Simulation summary

r2SCAN+rVV10 gives the reaction Al(CH3)3(g) → Al(CH3)2* + CH3* (dissociative adsorption; the two halves go to neighbouring atoms of two dimers in one row) at whichever two nearby dimer atoms give the lowest path (bare Si and bare Si) on clean Si(001)-(2×1) surface (periodic cell with a 2.36 nm² cross section) (remark: a state with two lone dangling bonds may have a lower, spin-polarized form) a zero-point correction to the reaction energy (from the separated reactants to the product) of 0.10 eV. RPBE//r2SCAN+rVV10 predicts that the removal of one surface atom as SiF3(g) on 4H-SiC(000-1) slab whose top C atoms each carry one H, after adsorbing 6.1 HF per nm² (lateral cell area of 0.98 nm²) (remark: not checked against measurements; a rebuilt layer, which a real surface needn't reach; an upper bound; on the hexagonally stacked one of this polytype's two terraces) has a removal energy (at the easiest site found, with any ligands taken from the surface) of 2.92 eV. DLPNO-CCSD(T)/CBS//B3LYP-D4 plus ωB97M-V/SMD solvation gives Si(SiH3)F2-H + F⁻ + NH4⁺ (aq), Si-H bond cleavage (Si cluster) (associative mechanism, 3 additional explicit waters, preformed etchant complex at 1 mol/L) (remark: this method missed its lab check; the change with temperature is unreliable) a log10 of the Eyring rate per bond in s⁻¹ (80 °C, 1 mol/L of preassociated etchant) of -2.2. r2SCAN+rVV10 predicts that a substrate-free Hf0.5Zr0.5O2 film with a thickness of 6 cation layers, cut parallel to the (111) plane of the polar Pca21 crystal (polar axis c, Hf and Zr in alternate planes, with 1 × (OH⁻ added on the positive face and H⁺ added on the negative face), doped with 2 La for Hf and 1 O vacancy per 45 Å² cell, dopants in the outermost cation layer at the polarization's positive face) (remark: this method missed its lab check; the doped film is only metastable with the dopants in the middle) has a segregation energy from the film's middle (negative if favorable) of -1.415 eV per La. r2SCAN+rVV10//rev-vdW-DF2 gives SiH3N(CH3)2 adsorbed on (111)-oriented, Ni/Si-terminated NiSi after prior adsorption of 8.6 CO per nm² (simulation cell of 1.16 nm² in the surface plane) (remark: the same calculation in rev-vdW-DF2 missed its lab check on clean surfaces; the surface itself rearranges) an adsorption energy (negative if bound) of -0.48 eV. r2SCAN predicts that an O atom (bonded to 2 In and 1 Zn; 3.87 Å from the defect) at an O vacancy (charge +2; the missing O was bonded to 3 In and 1 Zn; nearest metals In at 2.0 Å, Zn at 2.4 Å, In at 2.5 Å, In at 2.6 Å and Zn at 3.2 Å) in amorphous indium zinc oxide with an atomic In:Zn ratio of 2:1 (remark: not checked against measurements; a learned potential made the glass; without the cell's charged background, about 0.2 eV higher per unit of positive charge; with the core hole its sign may differ) has an initial-state O 1s binding-energy shift (relative to its element's mean in the defect-free film) of -0.23 eV and an initial-state O 1s binding-energy shift (relative to the same atom without the defect) of 0.00 eV. ωB97M-V//ωB97X-D3(BJ) predicts that the gas-phase dissociative electron attachment e⁻ + MoO2H(iPr-amd) → Mo(O)H(iPr-amd)⁻ + O (iPr-amd: N,N'-diisopropylacetamidinato) (remark: not checked against measurements) has a thermochemical threshold energy at 0 K of 5.44 eV. HSE06 predicts that In on Ga's site next to Mg on Ga's site in beta-Ga2O3 [C2/m] (charge 0, spin 1/2, on the Ga site with 6 O at a mean 2.00 Å and the Ga site with 6 O at a mean 2.00 Å, about C1 symmetry, nucleus: Mg with 6 O at 1.97 to 2.16 Å, part of the defect, 2.13 Å from the atom with the most spin) (remark: the isotropic part lacks core polarization) has a principal ²⁵Mg hyperfine value (smallest in size) of 1.42 MHz, a principal ²⁵Mg hyperfine value (middle in size) of 2.25 MHz and a principal ²⁵Mg hyperfine value (largest in size) of 2.26 MHz. rev-vdW-DF2 gives the reaction 5 MoO2Br2(g) + 18 SiH3N(CH3)2(g) → Mo5Si3(s) + 18 HN(CH3)2(g) + 5 SiBr2(g) + 10 SiO(g) + 18 H2(g) (remark: this method missed its lab check, putting depositions too far uphill) an electronic reaction energy of 16.35 eV, a reaction free energy with each gas at 1 bar (200 °C) of -0.75 eV, a reaction free energy with each gas at 1 bar (300 °C) of -4.29 eV and a reaction free energy with each gas at 1 bar (400 °C) of -7.79 eV. ωB97M-V/SMD//B3LYP-D4 predicts that attack of H2O2 on the oxidized titanium nitride surface model Ti(OH)3-NH2 in water that cleaves Ti–N and leaves O–O intact (plus 3 explicit H2O, etchant conc. 1 M, route beginning with attachment of the incoming group to the metal) (remark: this method missed its lab check; includes the metal's uptake of water; the metal may hold too few waters) has a Gibbs energy of the first intermediate relative to the separated reactants (with the bond whole and a new group other than water on the metal, 25 °C) of -6.7 kJ/mol, a Gibbs energy of the second transition state relative to the separated reactants (2 H transfers, 25 °C) of 20.3 kJ/mol and a Gibbs energy of the fourth transition state relative to the separated reactants (Ti-N breaks, 25 °C) of -12.8 kJ/mol. DD-RSH-CAM gives Sb incorporated on the In sublattice (Sb_{In}) in InAlP2 [#115] a highest stable charge of 2 e. ωB97M-V/C-PCM//B3LYP-D4 gives Si–O bond cleavage in Si(OSiH3)F2-OSiH3 (a cluster model of SiO2) by HF2⁻ in aqueous solution (no further explicit solvent waters, etchant at 1 M, associative alternative path, not the lowest located) (remark: this method missed its lab check; rough, as a constrained structure stands in for a saddle; with so few waters the barrier may be far off) a Gibbs energy barrier at 25 °C (largest rise from the reactants or any minimum reached first) of 71.4 kJ/mol.